Crystal & Method & Remark & Relative energy of substitutional Ta, referenced to the most stable Ta state there [eV] & Energy of the Ta_Ir–V_Ir pair relative to the most stable Ta state there [eV] \\
\hline
Ta diffusion in bulk fcc Ir & r2SCAN & this method missed its lab check & 0.00 & 1.54 \\